DFT results

1. NaTaO3 perovskite, (111)-oriented film under -2% biaxial strain, space group P21/c: r2SCAN+rVV10 (remark: not checked against measurements) mean distance between sodium and its coordinating neighbours 2.457 Å, shortest Na bond length 2.301 Å, ECoN(Na) 7.3, largest deviation of Na from its ideal lattice site 0.21 Å, mean distance between tantalum and its coordinating neighbours 1.973 Å, shortest Ta bond length 1.967 Å